the transition state of the gas-phase abstraction Rh(Me-amd)(CO)2 + Cl → Rh(CH3NC(CH2)NCH3)(CO)2 + HCl, doublet path; Me-amd: N,N'-dimethylacetamidinate
functional: ωB97X-D3(BJ)
breaking carbon–hydrogen bond distance: 1.45 Å
MBO of the breaking C–H bond: 0.41
incipient Cl–H bond distance: 1.53 Å
Mayer's bond order for the nascent chlorine-hydrogen bond: 0.56

reactant complex of the gas-phase abstraction Ir(EtCp)(CO)2 + NH2 → Ir(cyclo[C(CH2CH2)CHCHCHCH])(CO)2 + NH3, S = 1/2
functional: ωB97X-D3(BJ)
d(C–H) for the bond broken by the reaction: 1.10 Å
Mayer bond order of the C–H bond broken in the reaction: 0.96
r_N–H (bond formed during the reaction): 3.25 Å
bond order (Mayer) of the N–H bond formed on going from reactants to products: 0.00

product complex of the gas-phase abstraction Ir(Me-amd)(CO)2 + O → Ir(CH3NC(CH3)NCH2)(CO)2 + OH, triplet; Me-amd: N,N'-dimethylacetamidinate
functional: ωB97X-D3(BJ)
d(C–H) for the bond broken by the reaction: 4.32 Å
Mayer bond order of the C–H bond broken in the reaction: 0.00
r_O–H (bond formed during the reaction): 0.96 Å
bond order (Mayer) of the O–H bond formed on going from reactants to products: 0.97

gas-phase abstraction by OH from the ruthenium complex Ru(cymene)(chd), yielding Ru(cyclo[C(CH(CH2)(CH3))CHCHC(CH3)CHCH])(chd) and H2O, chd: 1,3-cyclohexadiene, cymene: p-cymene
functional: ωB97X-D3(BJ)
R_C–H (reacting bond in reactant 1): 1.10 Å
MBO of the reacting C–H bond in reactant 1: 0.97
q_Hirshfeld(Ru) in the first reactant: 0.32 e
C Hirshfeld charge (reaction site, first reactant): -0.12 e